ZrCl4 adsorbed on bare Al(111), coverage 0.91 per nm², intact by vdW-DF2 -> shortest adsorbate–surface Zr–Al distance 2.97 Å